DFT results

[HSE06+BSE] ordered Sr0.75Ca0.25O (Pm-3m, cubic), +1% uniaxial strain along [001], other dimensions held: refractive index at 589 nm including excitonic effects = 2.042
[OFR2] VFeP (P6_3/mmc, hexagonal): calculated energy band gap = 0.00 eV
[DFT-r2SCAN] ordered Rb2Se0.5Te0.5 (R-3m, rhombohedral), -3.6% biaxial strain in the (11-20) plane, other dimensions held (remark: without LO-TO splitting): ω_max(Γ) = 120 1/cm
[DFT-HSE06] RbSnP (R3m), on the lattice of KSnP: calculated energy band gap = 1.39 eV
[DFT-r2SCAN] BaTaNbO6 (Cm), +0.75% uniaxial strain along [001]: average volume per atom = 15.8 Å^3/atom
[r²SCAN-L] TaPd2 (Cmcm, orthorhombic), -0.8% biaxial strain in the (001) plane: calculated energy band gap = 0.00 eV
[DFT-PBEsol] Mg2CdZnO4 (R3m): average volume per atom = 10.3 Å^3/atom
[BEEF-vdW] SnGeSeTe (R3m, rhombohedral), -1.5% biaxial strain in the (0001) plane: average volume per atom = 29.9 Å^3/atom
[DFT-PBEsol] NaCaP (P-62m, hexagonal): m_h* (harmonic average over directions) = 0.438 mₑ, G_H = 33.24 GPa, Young's modulus (Voigt–Reuss–Hill average) = 80.19 GPa, elastic modulus C11 = 85.28 GPa, elastic modulus C12 = 24.42 GPa
[DFT-r2SCAN] NaGaSe2O8 (C2/m, monoclinic), on the lattice of AgGaSe2O8: lowest ω_opt(Γ) (< 0 if imaginary) = 77.02 1/cm, ⟨ε_∞⟩ = 2.851, direction-averaged n(0) = 1.688
[DFT-PBEsol] Rb2Li2HfSe4 (C222, orthorhombic): ⟨ε_∞⟩ = 4.112, direction-averaged n(0) = 2.028
[DFT-HSE06] tetrapalladium sulfide (Pd4S) (P-42_1c, tetragonal), +2% uniaxial strain along [110]: average volume per atom = 14.9 Å^3/atom
[DFT-PBEsol] Ca2Mn2Rh2As3P (C2, monoclinic) (remark: doubtful: it relaxed to a cell whose proportions differ from the given one's by over 8%): polycrystalline longitudinal sound velocity = 5.326 km s⁻¹, S-wave velocity of the polycrystalline material = 3.073 km s⁻¹, Debye temperature derived from elastic moduli = 398.9 K
[rMS-RPBEl] BrF3 (Cmc21): calculated lowest direct band-gap energy E_dir = 2.568 eV
[DFT-HSE06] GeCu2O4 (Fddd), +2% biaxial strain in the (110) plane, other dimensions held (remark: without LO-TO splitting): ω_max(Γ) = 792 1/cm
[DFT-HSE06] Sn7Ge4Si (P3m1, trigonal): average DOS within approximately ±0.4 eV of the Fermi level = 0.065 states/eV per atom